First-principles data

Q: What does rev-vdW-DF2 give for solid Zn2(C14H25N2Si)2(Me)2 (C14H25N2Si has SMILES CC(C)C(C)(C)[Si](C)(C)[N-]Cc1ccccn1) (molecular solid, space group: P21/c, formula units per primitive cell: 2)?
A: The mass density is 1.378 g/cm3 and the lattice parameter along the unique axis is 9.745 Å.

Task: estimate the PBE0-D3(BJ)//ωB97X-D3(BJ) result for the gas-phase dissociative ionization e⁻ + TiCp(OH)3 → Ti(OH)3⁺ + Cp + 2 e⁻ (remark: not checked against measurements).
Answer: thermodynamic threshold energy at 0 K 10.21 eV

Task: estimate the HSE06 ΔSCF on r2SCAN+rVV10 geometries result for a Ga atom (in C4H10Ga; bonded to 2 C, and to 2 O of the surface) of reacted GaEt3 (split into C4H10Ga (on O) and C2H5 (on Ga)) on InGaZnO4 (amorphous, bare surface) (adsorbed at an areal density of 0.86/nm²) (remark: its lab check passed, but had no case like this; one small patch, and a learned potential made the glass; other products may be lower).
Answer: Ga 2p3/2 core-level shift with respect to the substrate line -0.96 eV

Q: What does r2SCAN-D4//rev-vdW-DF2 give for solid V(NMe2)4 (molecular solid, space group: P-1, formula units per primitive cell: 4) (remark: the same calculation in rev-vdW-DF2 missed its lab check on differences between like compounds; melting and decomposition are ignored; this method overstates metal-organics' vapor pressures, on average over tenfold)?
A: The base-10 logarithm of the vapor pressure in Pa at 0 °C is 1.5, the base-10 logarithm of the vapor pressure in Pa at 25 °C is 2.8, the base-10 logarithm of the vapor pressure in Pa at 50 °C is 3.8, the base-10 logarithm of the vapor pressure in Pa at 100 °C is 5.5 and the T_sub(P_vap = 1 Torr) is 285 K.

Q: What does ωB97M-V/SMD//B3LYP-D4 give for the aqueous cleavage of the B-O bond of B(OH)2-OSi(OH)3 (a cluster model of borosilicate glass) by H2O2 (keeping its O-O bond) (extra explicit waters: 3, etchant: 1 M, mechanism: associative) (remark: this method missed its lab check)?
A: The Gibbs energy of activation at 25 °C taken as the largest increase from the reactants or any preceding minimum is 57.8 kJ/mol, the lg(k/s⁻¹) per bond from Eyring theory at 25 °C and c(etchant) = 1 mol/L is 2.7 and the common logarithm of the per-bond second-order rate constant k2 in L mol⁻¹ s⁻¹ (Eyring theory, 25 °C, infinite dilution) is 2.7.

Task: estimate the RPBE//r2SCAN+rVV10 result for the reaction AsH3(g) → AsH2* + H* (dissociative adsorption) at the two atoms of one dimer (bare Ge and bare Ge) on clean, fully strained Si0.5Ge0.5(001)-2×1, lattice-matched in plane to Si (strain −2.0%) (A = 2.36 nm² per surface cell) (remark: r2SCAN+rVV10 missed its lab check on barriers; one random arrangement of the alloy).
Answer: activation barrier relative to the adsorbed state 0.79 eV, TS energy vs. separated reactants 0.57 eV and reverse barrier 1.54 eV

Task: estimate the r2SCAN + Boltzmann transport with a constant relaxation time result for rhombohedral AuNi3Si6 in R-3m, No. 166 (r2SCAN-optimized geometry) (remark: this method missed its lab check on Hall coefficients for a constant mean free path; so anisotropic that a polycrystal's value can lie far from the mean).
Answer: low-field Hall coefficient R0 for H ∥ a at T = 295 K 4.26 ×10⁻¹⁰ m³/C, normal Hall coefficient at 295 K in a weak magnetic field parallel to c (negative for n-type conduction) 2.85 ×10⁻¹⁰ m³/C and directionally averaged low-field Hall coefficient R0 at T = 295 K 3.79 ×10⁻¹⁰ m³/C

Task: estimate the HSE06 on r2SCAN geometries result for an O atom (neighbours Zn at 1.95 Å (which has 4 O), In at 2.09 Å (4 O), In at 2.14 Å (5 O), In at 2.24 Å (7 O); 3.15 Å from the defect) at an O vacancy (charge +1; the missing O was bonded to 2 In, 1 Ga and 1 Zn; nearest metals Zn at 1.6 Å, In at 1.9 Å, In at 2.4 Å, Ga at 2.6 Å and Ga at 3.7 Å) in amorphous mixed oxide of indium, gallium and zinc in the atomic proportions 2:3:1 (remark: a learned potential made the glass; it may ionize in a larger cell; this form is never the stable one in HSE06).
Answer: Ns↑ − Ns↓ in the atom's PAW sphere 0.008 electrons and α minus β p-electron population in the atom's PAW sphere 0.052 electrons

Task: estimate the rev-vdW-DF2 result for the Rh(CH3)(CO)2 + H → Rh(CO)2 + CH4 reaction with all species adsorbed on Rh(111) (remark: this method missed its lab check).
Answer: E_act vs. separately adsorbed reactants 0.97 eV

Q: What does RPBE//rev-vdW-DF2 give for Al(Me-amd)(C2H5)* → Al(Me-amd)* + C2H5* on the Al/Rh-terminated RhAl(110) surface (Me-amd: N,N'-dimethylacetamidinate)?
A: The reaction barrier measured from the adsorbed reactant is 0.55 eV.

Task: estimate the r2SCAN+rVV10//rev-vdW-DF2 result for the reaction Ti(N(CH3)2)4* → Ti(CH3NCH2)(N(CH3)2)3* + H* on Al-terminated γ-TiAl(110) (remark: this method puts whole depositions too far uphill; the slab's lower magnetic state isn't used).
Answer: ΔE of reaction with adsorbates at infinite separation -0.46 eV

Q: What does PBEsol ΔSCF on r2SCAN geometries give for an N atom (bonded to 5 Ti at 2.04 to 2.15 Å; 3.5 Å from the defect's centre; in the electrode's outer plane) at Si on Hf's site (3.1 Å into the amorphous HfO2 from the electrode's outer plane) in a stack of TiN(001)/a-HfO2/TiN(001) stack with 5.2 extra O atoms per nm² (remark: atoms' shifts narrowly missed their lab check; one small model of the interface; the stack has a lower, rebuilt form)?
A: The N 1s XPS peak position in binding energy (EF = 0, calibrated to one measured peak) is 396.62 eV, the N 1s core-level shift relative to the mean binding energy inside the defect-free electrode is -0.87 eV, the N 1s ΔBE (initial-state part, ref. mean BE inside the electrode without the defect) is -0.77 eV and the screening contribution to the N 1s binding-energy shift, referenced to the average inside the electrode of the defect-free stack is -0.10 eV.

Task: estimate the HSE06 on r2SCAN geometries result for a Zn atom (bonded to 4 O at 1.91 to 2.03 Å) in amorphous mixed oxide of indium, gallium and zinc in the atomic proportions 1:3:6 (pristine structure from quench run 4) (remark: such values missed their lab check; a learned potential made the glass).
Answer: ⁶⁷Zn NMR quadrupolar coupling parameter C_Q 23.9 MHz

Q: What does B3LYP-D4/C-PCM with no outer waters give for the [Ni(C2H5O7P2)(H2O)4]⁻ anion in water (octahedral, triplet, ligand bound by 2 phosphoryl O, protonated at alcohol O and phosphoryl O; ligand, in any protonation state: 1-hydroxyethane-1,1-diphosphonate)?
A: The O–H distance for the bond involving the most positive hydrogen atom is 0.971 Å, the zero-point vibrational energy is 514.8 kJ/mol and the number of atoms directly bonded to the nickel atom is 6.

Task: estimate the RPBE result for the silicon adatom on a (110)-oriented, Si-terminated surface of CrB-structure LuSi (bulk-terminated, minimum-surface-energy termination) (remark: not checked against measurements; uses lower magnetic states in which it wasn't relaxed).
Answer: effective energy of formation at 300 °C with respect to the bulk stoichiometric crystal 0.52 eV

Task: estimate the RPBE result for diffusion of the Mo self-interstitial along the (112)[1-10] symmetric tilt grain boundary in C11b MoSi2 (remark: not checked against measurements).
Answer: activation energy for migration along [1-10] 2.20 eV

Task: estimate the DFT (r2SCAN) result for a B(C) center in 3C-SiC in F-43m, No. 216.
Answer: number of unpaired electrons (q = 0) 1 and number of unpaired electrons (q = -1) 0.0

Task: estimate the PBE0-D3(BJ) result for the gas-phase reaction Zr(NMe2)4(OH2) → Zr(NMe2)4 + H2O.
Answer: reactant Zr-O distance to the leaving group 2.587 Å, total WMBO to the leaving ligand 0.16, relaxed force constant of the cleaved bond, before cleavage 22 N/m, QTAIM charge of the leaving ligand in the reactant -0.03 e and non-ZPE-corrected dissociation energy to fragments in their unrelaxed geometries 56 kJ/mol

Task: estimate the RPBE ΔSCF on r2SCAN+rVV10 geometries result for a Cl atom (in Cl3Ti; bonded to Ti, and to Ru of the surface; one of 2 alike) of reacted TiCl4 (split into Cl3Ti (on O and Ru) and Cl (on Ru)) on Ru(0001) surface with a 1/4 ML p(2×2) oxygen adlayer in hcp hollow sites (adsorbed at an areal density of 0.99/nm²) (remark: its lab check passed, but had no case like this; other products may be lower).
Answer: BE(Cl 2p3/2) relative to the Fermi edge with single-line experimental calibration 198.27 eV

Q: What does DFT-LDA give for polar orthorhombic (Pca21) Hf0.5Zr0.5O2 with Gd on 6.25% of the cation sites and compensating vacancies on 1.56% of the O sites ((111) film at -2% biaxial strain, one quasi-random Hf15Zr15Gd2O63 cell, single domain, axis 1 the long one and 3 along the polarization as counted from fluorite) (remark: not checked against measurements)?
A: The C11 is 424 GPa, the C22 is 399 GPa, the C33 is 378 GPa, the C23 is 141 GPa, the C13 is 156 GPa and the C12 is 191 GPa.

Task: estimate the rev-vdW-DF2//r2SCAN+rVV10 result for the reaction Si(nBu)(OH)3 → C4H11O3Si* + H* (by O-H scission; Si(nBu)(OH)3 = butyltrihydroxysilane) on clean W(110) (A = 1.13 nm² per cell) (remark: r2SCAN+rVV10 missed its lab check on barriers; the adsorbed molecule has a nearly broken bond).
Answer: activation energy from the adsorbed state 0.61 eV

Task: estimate the r2SCAN+rVV10 result for single Ag atom on freestanding 1H-WSe2 monolayer with two adjacent Se column vacancies (four Se atoms missing) (adsorption minimum, periodically repeated 77-atom sheet).
Answer: energy of the highest occupied state referenced to the atom-side vacuum level -4.88 eV and LUMO energy relative to the vacuum level on the atom's side -4.45 eV

Q: What does HSE06+D3(BJ)//r2SCAN+rVV10 give for a single Mo adatom on fluorinated α-Al2O3(0001), with 15.3 bridging F per nm² (unreacted with the surface) (remark: the same calculation in r2SCAN+rVV10 missed its lab check)?
A: The adatom adsorption energy vs. free atom, sign chosen so that positive means bound is 0.31 eV.

Q: What does CCSD(T)//ωB97X-D3(BJ) give for the reaction C2H5Cl(g) + e⁻ → CH2Cl⁺(g) + CH3(g) + 2e⁻ (parent molecule: chloroethane)?
A: The thermodynamic threshold energy at 0 K is 12.46 eV.